## tetragonal LiSc [P4mm]
PBE results
density of states within about 0.2 eV of the Fermi energy: 1.179 states/eV per atom